Simulation summary

According to r2SCAN with HSE06 band edges, F<sub>O</sub> in Ba<sub>2</sub>SrSeO<sub>6</sub> (space group Fm-3m) has a photoluminescence linewidth at 300 K for recombination of a valence-band hole with the defect in charge state 0 of 0.80 eV.

At the r2SCAN with HSE06 band edges level, Sn<sub>As</sub> in chalcopyrite BeSnAs<sub>2</sub> (space group I-42d) shows a N<sub>unpaired</sub> (q = +1) of 0.00, a N<sub>unpaired</sub> (q = 0) of 1 and a N<sub>unpaired</sub> (q = -1) of 0.00.